DFT results

| Formula | Symmetry | Case | Theory | Remark | Energy of formation [eV] |
|---|---|---|---|---|---|
| C15 PuAl2 | - | neutral Al-on-Pu antisite defect, Pu-rich limit, 24-atom supercell | GGA-PBEsol | - | 2.33 |
| In2Ga3Al2Sb7 | Imm2 | neutral Ga vacancy (site 3 of 3), 28-atom cell, from the pure elements | vdW-DF2 | - | 1.97 |
| trigonal PbRu2O6 | P-31m | neutral Kr at an interstitial site, 27-atom cell, chemical potentials of the pure elements | optB88-vdW | doubtful: it includes the strain energy of another functional's geometry | 4.76 |
| La3InO3 | C2/m | neutral O interstitial, 28-atom cell, from the pure elements | LDA | doubtful: it includes the strain energy of another functional's geometry | -4.78 |